According to transition-state theory on rev-vdW-DF2//r2SCAN+rVV10, the reaction BuSH → SBu* + H* (by S-H scission; BuSH = butanethiol) on bare Co(0001) surface (0.84 nm² slab cell, gas phase at 10 Pa) (remark: this method missed its lab check on sticking probabilities) has an Arrhenius activation energy for reaction from the adsorbed state (250 °C) of 0.21 eV, a decadic logarithm of the rate coefficient in s⁻¹ for reaction out of the adsorbed state at 250 °C of 10.4, a common logarithm of the rate coefficient for the reverse process (per second) at 250 °C of 0.1 and a log10 of the fraction of impinging molecules that react at 250 °C of 0.0.
According to DFT (LDA), perovskite CaTiO3 with 2 Ta for Ti and 1 Ca vacancy in 8 formula units (lowest arrangement found, stress-free, space group P1, pseudocubic axes a ≤ b ≤ c) (remark: not checked against measurements; includes local shifts around the defects) has an average polar displacement of Ti along a of 0.015 Å, a b component of the average Ti polar displacement of 0.016 Å and a polar displacement parallel to c averaged over titanium sites of 0.075 Å.